Calculated properties

With r²SCAN, we obtain for Y2ScPtC in No. 63 a volume per atom of 20.2 Å^3/atom.
With HSE06, we obtain for Si36B2C33O in No. 157 a calculated electronic band gap of 1.65 eV.
Calculations on the (210) surface of Pb2Pa2O7 in Fd-3m with r2SCAN+rVV10 yield a surface energy γ of 0.88 J m-2.
With HSE06, we obtain for Li2PbTeO6 in No. 34 a calculated smallest direct band-gap energy E_g,dir of 3.18 eV and a calculated fundamental gap including spin–orbit effects of 3.17 eV.
With r²SCAN, we obtain for MnFeCo2Al4 in No. 166 a formation energy of -0.35 eV atom⁻¹.
Calculations on Ba6Ta5O18 in No. 166 with r²SCAN yield a modulus of rigidity of 70 GPa and an elastic modulus (E) of 178 GPa.
Calculations on Cu11O12 in No. 12 with r2SCAN+U+rVV10 (remark: the magnetic order is undecided) yield a magnetization M of 0.00 μB per atom.
Calculations on the AgCu2SbSe4(112) surface in No. 121 with r²SCAN yield a surface energy γ of 0.31 J m-2.
With GGA-PBEsol, we obtain for Y10Ga2TeS7 in Pm a density of 5.19 g cm⁻³, an energy above the lowest-energy combination of other phases of 43 meV per atom and an electronic density of states at the Fermi level N(E_F) of 0.33 per eV per atom.
With r2SCAN+rVV10, we obtain for the (011) surface of Rb2CuVTe4 in Fddd a surface energy γ of 0.23 J m-2.
Calculations on Be on Al's site in AlSiCN in P3m1 with the study of a defect (r2SCAN+rVV10, against HSE06's band edges) yield a defect formation energy at mid-gap under the most favorable growth conditions of 0.06 eV.
With r²SCAN, we obtain for Ag18AuHg3In6 in P63/m a magnetization M of 0.00 μB per atom.
Calculations on Ti5AlSn3 in No. 62 with r²SCAN yield a density of 6.08 g cm⁻³, a cohesive energy of 4.45 eV atom⁻¹ and an electronic density of states at the Fermi level N(E_F) of 0.56 per eV per atom.
With r2SCAN+rVV10, we obtain for molybdenum trisulfide in No. 40 a density of 2.86 g cm⁻³, an energy above the lowest-energy combination of other phases of 492 meV per atom and a cohesive energy of 4.06 eV atom⁻¹.
Calculations on Sb2AsI9Br6Cl18 in P-1 with DD-r2SCANH with spin-orbit coupling yield a calculated electronic band gap of 1.76 eV.
Calculations on CsPrRu4SiAs3 in No. 99 with r²SCAN yield a density of 7.23 g cm⁻³, an energy above the lowest-energy combination of other phases of 15 meV per atom and an electronic density of states at the Fermi level N(E_F) of 0.33 per eV per atom.